Relaxed structures from a DFT study of these cases:
- an N vacancy with added 2 H near the interface of Si3N4 on Si(001)
- an N vacancy near the interface of Si3N4 on Si(001)

They can include metastable forms and reference structures, such as a clean host or a free molecule. Learned potentials proposed many of the starting structures, and made any amorphous part.

A periodic cell (H20N71Si163, charge +1), relaxed in HSE06:
254
Lattice="11.5491 0 0 0 11.5491 0 0.5542 0.4135 28.1478" pbc="T T T"
N 6.827 3.521 0.004
N 11.37 5.002 0.056
Si 6.557 8.939 0.052
N 6.537 10.628 0.109
H 0.041 5.979 0.203
N 4.012 3.952 0.43
N 4.145 0.236 0.559
Si 9.691 0.448 0.8
Si 9.907 4.528 0.965
Si 9.706 8.456 0.971
Si 2.457 3.478 1.12
Si 5.612 3.8 1.192
Si 2.535 11.533 1.226
Si 2.813 7.728 1.347
Si 5.63 11.412 1.404
Si 5.206 7.825 1.562
Si 9.953 2.353 2.219
Si 2.117 5.662 2.345
Si 9.764 6.365 2.365
Si 5.878 5.793 2.509
Si 9.622 10.194 2.483
Si 5.976 1.918 2.566
Si 2.166 9.649 2.579
Si 2.258 1.818 2.688
Si 5.712 9.679 2.929
Si 8.021 2.15 3.725
Si 0.177 6.041 3.702
Si 0.194 2.137 3.787
Si 7.87 6.033 3.773
Si 0.097 9.875 3.768
Si 3.961 5.759 3.89
Si 7.821 9.838 3.959
Si 4.136 1.922 4.051
Si 3.839 9.729 4.227
Si 0.182 4.094 5.114
Si 7.929 4.063 5.124
Si 0.168 7.913 5.142
Si 0.166 0.212 5.198
Si 7.892 0.259 5.233
Si 7.853 7.871 5.245
Si 4.048 3.915 5.307
Si 3.954 7.69 5.322
Si 4.007 0.116 5.5
Si 9.831 4.038 6.524
Si 9.812 0.164 6.608
Si 2.064 4.012 6.57
Si 6.023 4.012 6.571
Si 2.024 7.828 6.617
Si 5.936 7.823 6.613
Si 9.813 7.84 6.557
Si 2.015 0.185 6.697
Si 6.015 0.17 6.698
Si 9.822 2.131 7.929
Si 9.822 5.928 7.943
Si 2.045 2.135 7.998
Si 5.987 2.128 7.997
Si 2.062 5.912 7.967
Si 5.978 5.911 7.973
Si 2.074 9.746 7.983
Si 5.985 9.739 7.997
Si 9.817 9.748 7.958
Si 4.016 2.13 9.31
Si 7.924 2.126 9.334
Si 4.017 5.93 9.298
Si 7.903 5.92 9.327
Si 11.721 5.906 9.348
Si 4.023 9.748 9.322
Si 11.696 2.127 9.366
Si 7.91 9.717 9.363
Si 11.725 9.72 9.365
Si 4.025 0.159 10.613
Si 7.928 0.163 10.631
Si 11.731 11.698 10.642
Si 4.013 4.044 10.697
Si 7.906 4.038 10.737
Si 4.026 7.815 10.716
Si 11.732 4.037 10.761
Si 7.9 7.786 10.76
Si 11.741 7.788 10.761
Si 5.972 11.723 11.922
Si 2.111 0.177 11.982
Si 9.837 11.665 12.015
Si 2.128 4.049 12.118
Si 5.936 4.048 12.055
Si 9.824 4.044 12.124
Si 9.824 7.745 12.14
Si 2.129 7.79 12.142
Si 5.939 7.789 12.108
Si 5.922 2.072 13.302
Si 9.877 2.054 13.34
Si 2.085 9.816 13.344
Si 5.999 9.825 13.288
Si 2.155 2.075 13.384
Si 9.813 9.729 13.374
Si 2.157 5.889 13.634
Si 5.915 5.876 13.572
Si 9.845 5.876 13.642
Si 7.884 1.982 14.531
Si 4.065 9.952 14.577
Si 11.795 2.061 14.726
Si 7.88 9.7 14.699
Si 11.722 9.748 14.731
Si 4.068 2.107 14.766
Si 7.84 5.813 14.945
Si 4.061 5.874 15.121
Si 11.804 5.858 15.067
Si 7.873 11.687 15.935
Si 4.131 8.167 16.004
Si 11.669 11.689 16.048
Si 7.909 3.696 16.075
Si 4.031 11.754 16.123
Si 7.788 7.835 16.18
Si 11.85 7.944 16.259
Si 11.852 3.786 16.351
Si 4.086 3.715 16.512
H 9.653 9.782 17.163
Si 9.706 0.634 17.302
Si 9.797 3.098 17.327
Si 9.763 8.289 17.332
Si 2.34 8.62 17.409
Si 2.022 11.7 17.41
Si 6.041 11.663 17.379
Si 5.918 8.506 17.494
Si 6.196 3.17 17.625
Si 2.118 3.203 17.924
N 6.098 10.112 18.196
N 2.106 10.177 18.301
N 1.736 1.532 18.509
N 6.264 1.51 18.457
H 11.622 5.216 18.539
N 2.78 7.407 18.583
N 5.667 7.408 18.823
N 9.616 3.872 18.921
N 6.617 4.279 18.941
H 6.39 6.699 18.892
H 6.874 10.084 18.867
H 11.683 7.49 19.029
N 4.107 5.108 19.4
Si 4.175 6.816 19.414
Si 9.95 11.158 19.443
Si 9.82 8.7 19.637
N 11.127 9.879 19.55
Si 8.119 3.994 19.707
Si 11.094 4.452 19.672
Si 1.463 7.326 19.662
Si 1.236 10.113 19.82
Si 0.793 1.424 19.988
Si 2.588 4.478 19.995
N 10.696 0.941 20.197
Si 6.345 1.65 20.2
H 10.065 1.734 20.215
Si 5.387 4.29 20.196
N 8.757 10.084 20.154
N 1.561 5.814 20.346
N 0.52 3.121 20.428
N 7.723 2.568 20.686
N 5.054 2.687 20.694
N 1.732 8.719 20.651
H 4.04 10.456 20.784
N 1.552 11.537 20.825
H 6.217 8.765 20.886
N 9.244 7.752 21.001
N 8.288 5.017 21.103
N 3.986 7.169 21.155
N 10.822 5.109 21.291
H 1.151 5.733 21.266
N 5.841 0.489 21.469
Si 8.362 9.213 21.615
N 3.069 4.31 21.718
N 5.688 5.129 21.667
H 6.445 5.795 21.666
Si 9.466 6.145 21.704
Si 3.081 8.503 21.662
N 6.621 9.196 21.716
N 3.899 10.196 21.769
Si 11.22 3.504 21.928
Si 8.261 3.557 22.009
Si 4.851 1.785 22.155
Si 4.15 5.696 22.154
N 3.151 1.533 22.348
N 9.779 2.765 22.324
Si 5.729 10.529 22.305
Si 2.551 11.479 22.253
H 11.567 8.779 22.439
Si 2.489 3.093 22.783
H 11.006 11.587 22.803
N 11.326 7.996 23.032
N 0.798 3.012 23.094
N 2.485 8.219 23.156
N 8.962 9.529 23.238
N 9.26 6.427 23.431
N 8.007 3.781 23.712
N 8.217 0.932 23.839
N 5.419 2.016 23.796
Si 9.831 8.078 23.827
N 2.097 10.858 23.838
N 10.878 11.523 23.81
Si 9.13 2.394 23.868
N 4.163 5.95 23.868
Si 1.161 7.491 23.867
N 1.388 5.831 23.96
N 6.042 10.804 23.991
Si 9.218 11.069 24.181
N 3.037 3.516 24.327
H 0.579 5.339 24.322
Si 6.583 0.883 24.437
H 4.39 7.911 24.352
Si 8.377 5.307 24.485
Si 2.664 9.291 24.459
Si 2.797 5.198 24.71
N 4.31 8.843 24.744
Si 11.999 2.77 24.761
Si 0.77 11.563 24.787
N 7.014 6.268 24.866
N 10.302 2.526 25.022
Si 4.43 2.789 25.041
Si 5.45 5.641 24.968
N 1.394 8.422 25.339
Si 5.59 9.765 25.326
N 1.277 1.509 25.504
N 10.095 8.4 25.546
N 5.186 4.144 25.741
N 11.96 4.128 25.802
N 8.786 10.825 25.847
N 9.111 4.873 26.005
N 11.887 10.713 26.146
N 6.568 1.005 26.171
Si 10.332 3.735 26.207
N 3.905 1.728 26.289
N 6.975 8.825 26.27
Si 11.643 9.037 26.267
N 2.784 5.348 26.442
Si 6.745 7.053 26.42
Si 8.808 9.214 26.353
N 5.159 6.52 26.518
N 4.747 10.595 26.518
Si 2.287 1.724 26.925
Si 5.027 0.649 26.994
Si 4.41 5.067 27.034
H 4.092 10.033 27.043
Si 7.99 11.931 27.03
Si 1.394 4.576 27.112
H 10.338 3.244 27.588
Si 8.563 5.062 27.67
N 7.768 6.565 27.662
Si 11.982 11.078 27.831
N 9.029 1.322 27.884
N 2.04 3.194 27.9
N 11.585 9.251 28.021
N 2.019 11.894 27.982
H 7.726 2.969 28.112
H 8.351 7.298 28.054
H 2.996 8.324 28.061
N 8.832 8.983 28.056

A periodic cell (H20N71Si163, net moment 1 μB), relaxed in HSE06:
254
Lattice="11.5491 0 0 0 11.5491 0 0.5542 0.4135 28.1478" pbc="T T T"
N 6.837 3.549 0.018
Si 6.564 8.969 0.047
N 11.378 5.029 0.097
N 6.542 10.658 0.123
H 0.042 6.008 0.24
N 4.015 3.971 0.465
N 4.147 0.263 0.575
Si 9.698 0.472 0.814
Si 9.902 4.55 0.971
Si 9.714 8.491 0.965
Si 2.457 3.49 1.135
Si 5.62 3.816 1.204
Si 2.535 11.552 1.225
Si 2.813 7.735 1.338
Si 5.63 11.429 1.413
Si 5.208 7.842 1.55
Si 9.953 2.373 2.224
Si 2.11 5.67 2.34
Si 9.756 6.388 2.363
Si 5.874 5.811 2.507
Si 9.624 10.212 2.491
Si 5.977 1.929 2.571
Si 2.16 9.656 2.565
Si 2.252 1.826 2.695
Si 5.704 9.686 2.929
Si 8.021 2.154 3.724
Si 0.168 6.042 3.692
Si 0.189 2.141 3.788
Si 7.864 6.04 3.768
Si 0.096 9.875 3.764
Si 3.952 5.761 3.881
Si 4.131 1.925 4.05
Si 7.815 9.839 3.952
Si 3.826 9.729 4.218
Si 0.173 4.096 5.109
Si 7.919 4.066 5.116
Si 0.158 7.908 5.129
Si 0.158 0.211 5.191
Si 7.882 0.258 5.223
Si 7.84 7.871 5.236
Si 4.035 3.916 5.3
Si 3.934 7.686 5.308
Si 3.992 0.114 5.49
Si 9.82 4.03 6.513
Si 9.802 7.828 6.539
Si 9.801 0.153 6.593
Si 2.052 4.003 6.564
Si 6.01 4.005 6.559
Si 2.007 7.813 6.605
Si 5.916 7.811 6.59
Si 2.001 0.177 6.689
Si 6.002 0.16 6.681
Si 9.807 2.118 7.912
Si 9.807 5.917 7.927
Si 9.8 9.732 7.932
Si 2.03 2.122 7.991
Si 5.97 2.116 7.979
Si 2.043 5.899 7.96
Si 5.958 5.903 7.954
Si 2.05 9.73 7.962
Si 5.959 9.723 7.966
Si 4.003 2.108 9.297
Si 7.907 2.105 9.311
Si 4.001 5.911 9.283
Si 7.884 5.905 9.301
Si 11.698 5.887 9.338
Si 4 9.72 9.289
Si 7.883 9.686 9.317
Si 11.701 9.696 9.343
Si 11.675 2.104 9.354
Si 3.998 11.67 10.58
Si 7.899 11.671 10.577
Si 11.7 11.666 10.623
Si 3.997 4.023 10.681
Si 7.878 4.022 10.704
Si 11.701 4.012 10.746
Si 4.006 7.798 10.694
Si 7.877 7.771 10.727
Si 11.713 7.77 10.745
Si 5.952 11.664 11.871
Si 5.92 4.021 12.039
Si 9.786 11.603 11.971
Si 2.087 11.683 11.951
Si 2.104 4.019 12.091
Si 9.78 4.016 12.098
Si 9.789 7.729 12.118
Si 2.107 7.772 12.114
Si 5.924 7.765 12.077
Si 5.881 2.007 13.233
Si 2.107 2.033 13.339
Si 9.77 1.994 13.264
Si 2.079 9.786 13.333
Si 6.015 9.786 13.269
Si 9.798 9.695 13.38
Si 5.901 5.865 13.546
Si 2.124 5.869 13.591
Si 9.793 5.859 13.607
Si 7.8 1.884 14.504
Si 4.081 9.916 14.541
Si 11.685 1.98 14.593
Si 4.041 2.046 14.695
Si 7.873 9.645 14.725
Si 11.723 9.713 14.73
Si 7.807 5.784 14.949
Si 11.758 5.855 15
Si 4.033 5.874 15.064
Si 7.759 3.622 16.007
Si 4.152 8.152 15.99
Si 7.866 11.624 15.973
Si 11.624 11.679 16.013
Si 11.631 3.729 16.137
Si 4.041 11.709 16.091
Si 7.825 7.789 16.237
Si 11.849 7.906 16.268
Si 4.034 3.702 16.376
Si 9.641 2.98 17.199
H 9.695 9.745 17.258
Si 2.008 11.722 17.333
Si 9.703 0.536 17.36
Si 9.812 8.259 17.415
Si 2.348 8.662 17.377
Si 6.025 11.603 17.418
Si 1.95 3.144 17.469
Si 5.924 8.419 17.535
Si 6.07 3.117 17.625
N 6.075 10.04 18.234
N 2.024 10.223 18.248
N 1.829 1.614 18.378
N 6.194 1.479 18.483
H 1.829 4.217 18.495
H 10.957 5.463 18.637
N 2.961 7.553 18.562
N 9.308 3.807 18.697
N 5.679 7.242 18.808
N 6.412 4.261 18.925
H 6.445 6.591 18.914
H 6.823 10.053 18.937
H 10.141 4.002 19.233
Si 4.165 6.726 19.424
N 3.848 4.996 19.479
Si 1.59 7.526 19.558
Si 9.969 11.184 19.631
Si 7.943 4.045 19.654
Si 10.369 8.23 19.709
N 11.113 9.854 19.753
Si 1.248 10.193 19.829
H 10.269 1.854 19.918
N 10.913 1.077 20.03
Si 1.014 1.553 19.952
Si 11.315 6.011 19.966
N 1.438 5.963 20.122
Si 6.32 1.644 20.244
Si 5.206 4.232 20.209
Si 2.322 4.535 20.303
N 1.03 3.216 20.535
N 8.655 10.678 20.511
N 1.846 8.835 20.638
N 4.971 2.64 20.723
N 7.639 2.662 20.699
H 4.089 10.484 20.837
N 1.679 11.618 20.773
N 8.276 5.103 21.014
N 9.217 7.907 21.029
H 6.237 8.71 21.005
N 3.969 7.167 21.158
N 10.812 5.292 21.43
N 5.843 0.523 21.537
N 5.628 5.123 21.627
H 6.446 5.712 21.581
Si 8.408 9.432 21.591
Si 9.362 6.276 21.743
Si 3.13 8.544 21.68
Si 11.331 3.639 21.823
N 6.656 9.224 21.773
N 3.944 10.228 21.822
Si 8.321 3.638 21.932
N 3.005 4.466 21.888
Si 4.846 1.801 22.219
N 9.861 2.87 22.208
Si 4.162 5.758 22.217
Si 5.77 10.554 22.342
Si 2.585 11.526 22.266
N 3.152 1.58 22.457
H 11.555 8.842 22.459
H 11.015 11.631 22.803
Si 2.467 3.144 22.854
N 0.782 3.118 23.125
N 11.32 8.066 23.064
N 2.497 8.247 23.161
N 8.964 9.608 23.29
N 9.182 6.54 23.457
N 8.081 3.86 23.637
N 8.245 1.014 23.836
N 5.441 2.083 23.84
Si 9.194 2.459 23.771
Si 9.81 8.167 23.838
N 2.092 10.892 23.837
N 10.888 11.601 23.811
N 4.181 6.01 23.928
Si 1.158 7.538 23.872
N 1.384 5.891 24.039
N 6.073 10.865 24.03
Si 9.226 11.135 24.182
N 3.033 3.564 24.399
H 0.57 5.389 24.365
H 4.405 7.958 24.372
Si 6.617 0.95 24.454
Si 8.376 5.362 24.482
Si 2.671 9.33 24.458
N 4.323 8.897 24.749
Si 11.997 2.831 24.769
Si 2.797 5.253 24.755
Si 0.774 11.613 24.786
N 7.006 6.29 24.911
N 10.303 2.587 24.988
Si 5.449 5.681 25.027
Si 4.434 2.835 25.081
N 1.407 8.476 25.347
Si 5.605 9.814 25.337
N 1.275 1.559 25.509
N 10.106 8.444 25.568
N 5.187 4.184 25.796
N 11.949 4.161 25.849
N 8.796 10.887 25.861
N 9.101 4.912 26.003
N 11.884 10.762 26.148
N 6.582 1.058 26.197
Si 10.313 3.766 26.199
N 3.91 1.757 26.313
N 6.988 8.863 26.287
Si 11.65 9.082 26.264
Si 8.821 9.27 26.354
N 2.785 5.397 26.494
Si 6.756 7.09 26.452
N 4.768 10.629 26.543
N 5.168 6.563 26.58
Si 2.287 1.76 26.928
Si 7.997 0.423 27.046
Si 5.04 0.685 27.008
H 4.095 10.071 27.048
Si 1.393 4.61 27.142
Si 4.408 5.109 27.08
H 10.276 3.252 27.571
Si 8.567 5.093 27.67
N 7.784 6.601 27.692
Si 11.984 11.113 27.83
N 9.024 1.355 27.924
N 2.042 3.22 27.919
N 11.597 9.292 28.025
N 2.019 11.926 27.985
H 7.736 2.998 28.119
H 8.386 7.331 28.06
H 2.992 8.328 28.054
N 8.841 9.026 28.061

A periodic cell (H20N71Si163, net moment 1 μB), relaxed in HSE06:
254
Lattice="11.5491 0 0 0 11.5491 0 0.5542 0.4135 28.1478" pbc="T T T"
N 6.819 3.542 0.013
Si 6.544 8.965 0.047
N 11.366 5.03 0.087
N 6.525 10.654 0.11
H 0.026 6.01 0.219
N 4.001 3.967 0.44
N 4.137 0.274 0.559
Si 9.683 0.474 0.806
Si 9.892 4.555 0.968
Si 9.697 8.487 0.971
Si 2.446 3.494 1.127
Si 5.601 3.818 1.195
Si 2.53 11.557 1.223
Si 2.809 7.741 1.345
Si 5.62 11.436 1.4
Si 5.201 7.844 1.559
Si 9.948 2.376 2.22
Si 2.111 5.676 2.344
Si 9.755 6.389 2.367
Si 5.872 5.811 2.506
Si 9.621 10.216 2.49
Si 5.972 1.934 2.566
Si 2.164 9.665 2.572
Si 2.254 1.833 2.694
Si 5.705 9.698 2.925
Si 8.019 2.161 3.723
Si 0.172 6.051 3.697
Si 0.19 2.148 3.787
Si 7.865 6.044 3.771
Si 0.098 9.884 3.765
Si 3.957 5.77 3.887
Si 7.816 9.848 3.956
Si 4.135 1.931 4.052
Si 3.835 9.738 4.223
Si 0.185 4.103 5.111
Si 7.931 4.072 5.12
Si 0.17 7.918 5.136
Si 0.169 0.22 5.194
Si 7.893 0.267 5.229
Si 7.851 7.879 5.24
Si 4.05 3.923 5.303
Si 3.953 7.697 5.316
Si 4.008 0.122 5.497
Si 9.836 4.04 6.518
Si 9.816 7.84 6.548
Si 9.816 0.165 6.601
Si 2.068 4.014 6.566
Si 6.026 4.016 6.564
Si 2.024 7.826 6.611
Si 5.936 7.825 6.607
Si 2.017 0.187 6.693
Si 6.018 0.171 6.691
Si 9.834 2.131 7.921
Si 9.83 5.927 7.936
Si 9.824 9.745 7.946
Si 2.055 2.135 7.994
Si 5.996 2.129 7.986
Si 2.069 5.911 7.963
Si 5.984 5.912 7.966
Si 2.077 9.743 7.972
Si 5.99 9.739 7.989
Si 4.031 2.123 9.301
Si 7.935 2.123 9.319
Si 4.026 5.923 9.292
Si 7.911 5.915 9.316
Si 11.729 5.899 9.344
Si 4.026 9.736 9.307
Si 7.919 9.709 9.348
Si 11.708 2.12 9.362
Si 11.731 9.71 9.354
Si 7.948 0.157 10.606
Si 4.036 11.693 10.592
Si 11.744 11.683 10.633
Si 4.03 4.034 10.691
Si 7.916 4.03 10.724
Si 4.04 7.807 10.707
Si 7.916 7.779 10.745
Si 11.745 4.028 10.756
Si 11.752 7.781 10.754
Si 5.991 11.689 11.885
Si 2.13 11.706 11.968
Si 9.847 11.655 12
Si 2.147 4.031 12.11
Si 5.952 4.031 12.052
Si 9.831 4.033 12.111
Si 9.836 7.738 12.133
Si 2.144 7.778 12.13
Si 5.96 7.775 12.093
Si 5.922 2.026 13.26
Si 9.874 2.043 13.323
Si 2.129 9.801 13.335
Si 6.056 9.805 13.273
Si 2.144 2.051 13.371
Si 9.837 9.723 13.364
Si 2.175 5.875 13.618
Si 5.948 5.869 13.563
Si 9.857 5.863 13.628
Si 7.869 1.919 14.493
Si 4.128 9.922 14.555
Si 4.072 2.023 14.724
Si 11.782 2.053 14.717
Si 7.923 9.669 14.716
Si 11.758 9.754 14.7
Si 7.865 5.79 14.951
Si 11.819 5.838 15.04
Si 4.09 5.873 15.095
Si 7.916 11.659 15.946
Si 7.881 3.633 16.015
Si 4.246 8.165 16.013
Si 11.658 11.684 16.038
Si 4.054 11.696 16.129
Si 7.903 7.805 16.217
Si 0.37 7.937 16.191
Si 11.815 3.775 16.349
Si 4.073 3.656 16.415
Si 9.753 2.999 17.253
H 9.747 9.74 17.27
Si 9.727 0.536 17.379
Si 9.883 8.252 17.395
Si 2.413 8.665 17.356
Si 6.079 11.637 17.385
Si 2.012 11.691 17.392
Si 6.043 8.486 17.533
Si 6.173 3.125 17.603
Si 2.103 3.182 17.88
N 6.178 10.1 18.215
N 2.014 10.17 18.279
H 4.048 4.905 18.381
N 1.814 1.518 18.48
N 6.254 1.491 18.461
N 3.068 7.558 18.547
H 0.646 7.892 18.59
N 9.413 3.863 18.738
H 10.045 4.675 18.847
N 6.492 4.262 18.919
N 5.821 7.412 18.903
H 6.922 10.129 18.927
H 6.625 6.847 19.139
N 4.026 5.133 19.375
Si 4.31 6.883 19.462
Si 1.693 7.409 19.521
Si 9.927 11.099 19.626
Si 8.021 4.033 19.658
Si 10.309 8.155 19.729
N 1.363 5.801 19.829
N 11.072 9.775 19.779
Si 1.206 10.095 19.849
Si 0.924 1.444 20.009
H 10.211 1.772 19.989
Si 2.206 4.306 20.04
Si 11.24 5.945 20.026
N 10.832 0.973 20.087
Si 6.344 1.628 20.217
Si 5.304 4.232 20.199
N 8.584 10.59 20.463
N 0.882 3.101 20.566
N 1.816 8.714 20.627
N 5 2.646 20.687
N 7.671 2.637 20.673
H 4.05 10.471 20.825
N 1.604 11.511 20.824
H 6.223 8.749 20.95
N 8.292 5.075 21.047
N 9.163 7.85 21.044
N 3.945 7.152 21.162
N 5.827 0.503 21.498
N 5.601 5.131 21.617
N 10.857 5.295 21.557
H 6.396 5.752 21.629
Si 8.366 9.383 21.593
N 2.961 4.407 21.677
Si 3.098 8.53 21.691
Si 11.282 3.587 21.837
Si 9.358 6.244 21.795
N 6.614 9.187 21.78
N 3.916 10.206 21.809
Si 8.31 3.603 21.946
Si 4.825 1.78 22.172
N 9.826 2.82 22.235
Si 4.083 5.697 22.166
Si 5.749 10.539 22.326
Si 2.556 11.49 22.271
N 3.128 1.554 22.378
H 11.512 8.803 22.427
Si 2.429 3.128 22.743
H 11.001 11.617 22.807
N 0.762 3.108 23.128
N 11.293 8.059 23.075
N 2.473 8.258 23.173
N 8.937 9.588 23.286
N 9.162 6.528 23.493
N 8.051 3.839 23.649
N 8.223 0.992 23.834
N 5.413 2.052 23.8
Si 9.168 2.439 23.795
N 10.873 11.579 23.815
N 4.134 5.973 23.874
Si 1.135 7.534 23.873
Si 9.788 8.156 23.854
N 2.091 10.889 23.862
H 0.55 5.321 24.007
N 1.381 5.883 23.97
N 6.049 10.848 24.014
Si 9.208 11.116 24.179
N 3.029 3.547 24.288
Si 6.592 0.932 24.438
H 4.389 7.952 24.357
Si 8.346 5.342 24.494
Si 2.655 9.322 24.479
Si 2.759 5.212 24.715
Si 11.982 2.821 24.769
N 4.305 8.879 24.761
Si 0.759 11.605 24.792
N 6.969 6.274 24.891
N 10.286 2.571 25.001
Si 4.404 2.819 25.026
Si 5.407 5.67 24.983
Si 5.587 9.806 25.332
N 1.388 8.452 25.357
N 1.257 1.553 25.514
N 10.088 8.439 25.577
N 5.155 4.168 25.748
N 11.935 4.158 25.835
N 8.776 10.873 25.859
N 9.078 4.899 26.008
N 6.562 1.054 26.179
Si 10.303 3.764 26.199
N 11.876 10.75 26.152
N 3.885 1.763 26.286
N 6.964 8.852 26.283
Si 11.633 9.072 26.273
N 2.764 5.36 26.45
Si 6.718 7.076 26.431
Si 8.8 9.26 26.359
N 5.127 6.547 26.542
N 4.744 10.634 26.527
Si 2.27 1.758 26.927
Si 7.979 0.419 27.035
Si 5.018 0.693 26.989
Si 4.387 5.084 27.044
H 4.086 10.075 27.049
Si 1.372 4.602 27.127
H 10.277 3.265 27.578
Si 8.546 5.09 27.671
N 7.745 6.591 27.674
Si 11.972 11.109 27.833
N 9.007 1.35 27.914
N 2.024 3.219 27.918
H 8.338 7.326 28.048
N 11.579 9.287 28.031
N 2.008 11.925 27.987
H 7.722 2.992 28.118
H 2.989 8.335 28.061
N 8.82 9.013 28.065
